Simulation summary

Crystal  Space group  Case  Functional  Remark  Result  lab value
Zn3SSeTe  P3m1  -  mBJ  -  electron effective mass m* 0.23 mₑ  -
Cu2NiSn  Pm  -1% uniaxial strain along [100]  MACE-MPA-0 (machine-learned potential)  -  energy relative to the unstrained structure 0.504 meV atom⁻¹; uniaxial stress (+ tensile, − compressive) -1.171 GPa  -
Hf4CN3  C2/m  C2/m order with 38% unlike pairs  PBEsol  -  ΔEf -1.78 eV per atom  -
orthorhombic ordered SnS0.125Te0.875  Pmmm, #47  -  PET-OMAD-S (machine-learned potential)  -  ΔEf -0.30 eV per atom  -
tetragonal Pb2HfNbO6  P4mm, #99  at p = 9 GPa  PW91  -  total density of states (TDOS) at EF 0.452 states/eV per atom  -
rhombohedral YFe3  R-3m, #166  under biaxial strain of -1% in the (0001) plane  PBEsol  -  volume per atom 14.0 A^3/atom  -
cubic perovskite PbSnO3  Pm-3m, #221  -  r2SCAN  doubtful  hole conductivity effective mass (directional harmonic mean) 1.429 mₑ  -
tetragonal PbSn4S5  I4/mmm, #139  -  MACE-MPA-0 (machine-learned potential)  without LO-TO splitting  top zone-centre optical mode 242 1/cm  -
tetragonal Ba2LaTaO6  P4/mmm, #123  -  PBE  -  volume per atom 17.0 A^3/atom  -
CaCdI4  C2/m  -  PBEsol+D3  doubtful  hole conductivity effective mass (directional harmonic mean) 0.860 mₑ  -
cubic LiCuS  F-43m, #216  at p = 8 GPa  r2SCAN+D3(BJ)  -  ε(0) 8.7  -
cubic Ta  Im-3m, #229  -  LDA  -  incompressibility 223 GPa  bulk modulus 193 GPa